Simulation summary

formula & system & method & remark & result \\
\hline
clean Co(0001) & reaction Ru(acac)3 → Ru(acac)2* + acac* (Ru(acac)3 = tris(acetylacetonato)ruthenium), 1.47 nm² cell, gas at 10 Pa & transition-state theory on rev-vdW-DF2//r²SCAN+rVV10 & this method missed its lab check on sticking probabilities; crowded by its periodic images; from a constrained structure, not a true saddle; the adsorbed molecule has a nearly broken bond; the product can fall back, so it assumes a further step that takes 1 s; with estimated vibrations & log10 of the net rate per site in s⁻¹, ignoring competing reactions (150 °C) 4.1; log10 of the net rate per site in s⁻¹, ignoring competing reactions (250 °C) 3.7; log10 of the net rate per site in s⁻¹, ignoring competing reactions (350 °C) 3.0; log10 of the net rate per site in s⁻¹, ignoring competing reactions (450 °C) 0.8 \\
bare WC(0001), ending in W & Mo(CO)6 adsorbed, 0.88 nm² cell & transition-state theory on r²SCAN+rVV10 & not checked against measurements & Arrhenius activation energy of molecular desorption (250 °C) 5.20 eV; log10 of the prefactor of molecular desorption in s⁻¹ (250 °C) 21.0; log10 of the rate constant of molecular desorption in s⁻¹ (150 °C) -40.9; log10 of the rate constant of molecular desorption in s⁻¹ (250 °C) -29.0; log10 of the rate constant of molecular desorption in s⁻¹ (350 °C) -21.0; log10 of the rate constant of molecular desorption in s⁻¹ (450 °C) -15.3 \\
m-HfO$_{2}$($\bar{1}$11) with surface hydroxyls present as bridging OH (2.3 nm⁻²) and terminal OH (2.3 nm⁻²) & reaction O-H* + HfCp(NMe2)3 → O-Hf(NMe2)3* + CpH (HfCp(NMe2)3 = (cyclopentadienyl)tris(dimethylamido)hafnium), 1.31 nm² cell & optB88-vdW//r²SCAN+rVV10 & not checked against measurements & reaction energy (from the separated reactants to the separated products) -1.68 eV \\
OH-terminated amorphous SiO$_{2}$ (4.1 OH nm⁻²) & bis(ethylcyclopentadienyl)ruthenium adsorbed on a full inhibitor layer of octylphosphonic acid (bound by OctPO3H2 + OH* → PC8H18O3* + H2O; 4.1 per nm²), less one molecule per cell,, 1.45 nm² cell & transition-state theory on r²SCAN+rVV10 & not checked against measurements; one patch of a glass that a learned potential made; the reference layer relaxed to a lower form; the slab has a lower form; with estimated vibrations & Arrhenius activation energy of molecular desorption (250 °C) 0.62 eV; log10 of the prefactor of molecular desorption in s⁻¹ (250 °C) 18.2; log10 of the rate constant of molecular desorption in s⁻¹ (150 °C) 10.8; log10 of the rate constant of molecular desorption in s⁻¹ (250 °C) 12.2 \\
clean Cu(111) & (cyclopentadienyl)trimethoxohafnium adsorbed on a full inhibitor layer of acetylacetone (enol) (bound by Hacac → C5H7O2* + ½ H2; 2.7 per nm²), 1.48 nm² cell & rev-vdW-DF2//r²SCAN+rVV10 & not checked against measurements; the inhibitors move aside, over an unknown barrier & molecular adsorption energy (negative if bound) -0.46 eV \\
pristine TiN(100) & reaction ZrCl4 → ZrCl3* + Cl* at a full inhibitor layer of aniline (bound by aniline → C6H6N* + ½ H2; 4.5 per nm²), less one molecule per cell,, 1.78 nm² cell & rev-vdW-DF2//r²SCAN+rVV10 & not checked against measurements; its electronic state is in doubt & reaction energy (from the separated reactants to the adsorbed products) -1.01 eV \\
β-Si$_{3}$N$_{4}$(0001) functionalized with Si-H (6.0 nm⁻²) and NH (6.0 nm⁻²) & reaction Si-H* + RuCp2 → Si-Ru(C5H5)* + CpH (RuCp2 = bis(cyclopentadienyl)ruthenium), 1.50 nm² cell, gas at 10 Pa & transition-state theory on HSE06-D3(BJ)//r²SCAN+rVV10 & r2SCAN+rVV10 missed its lab check on sticking probabilities; a lower path may exist & Arrhenius activation energy of the reaction from the adsorbed state (250 °C) 2.71 eV; log10 of the rate constant of the reaction from the adsorbed state in s⁻¹ (250 °C) -13.5; log10 of the reverse rate constant in s⁻¹ (250 °C) 7.5; log10 of the reaction probability per collision (250 °C) -23.8 \\
clean Ru(10$\bar{1}$0) & reaction C5H14NSi* → CH2* + C4H12NSi* at a full inhibitor layer of (dimethylamino)trimethylsilane (bound by SiMe3(NMe2) → SiC5H14N* + ½ H2; 2.2 per nm²), 0.92 nm² cell & r²SCAN+rVV10 & r2SCAN+rVV10's magnetism here may be an artefact & Bader charge of the reacting Si atom at the transition state 2.84 e; Bader charge of the reacting C atom at the transition state -1.01 e; Bader charge of the reacting N atom at the transition state -1.39 e \\